Compound & Space group & System & Theory & Remark & Result & measured \\
\hline
Zr3Ni3C & Fd-3m & - & DFT (PBE) & - & volume 15 Å³ per atom & - \\
RuCoSi$_4$ & P4/mmm, No. 123 & - & PET-OMat-S (machine-learned potential) & - & lowest optical phonon at the zone centre (negative if imaginary) 144.9 cm⁻¹ & - \\
LaCuOSe & P4/nmm, No. 129 & -1.5% biaxial strain in the (110) plane & LDA (VWN) & - & hole mass (harmonic mean over directions) 0.549 m_e & LaCuOSe (P4/nmm): hole mass 1.6 m_e (film, 1.7e+21 carriers per cm³, Mg-doped, degenerate, Drude analysis with Hall data, free-carrier absorption) \\
Ti$_3$SiO$_8$ & Cmmm, No. 65 & +3.6% shear strain between [010] and [100] & GFN1-xTB (tight binding) & doubtful & electron effective mass 3.02 electron masses & - \\